orthorhombic Hf2Zr3Al [Amm2, No. 38]; PBEsol; density of states within about 0.4 eV of the Fermi level 0.908 states/eV per atom; energy of mixing from Hf5Al and Zr5Al in the P-62m structure 1.389 meV/atom
trigonal TiTa3W2N6 [P3m1, No. 156], neutral V_N defect (site 1 of 6), cell size N_atoms = 48; r2SCAN; mean outward shift of the defect site's first shell of neighbours 0.039 Å; largest shift of a host atom 0.058 Å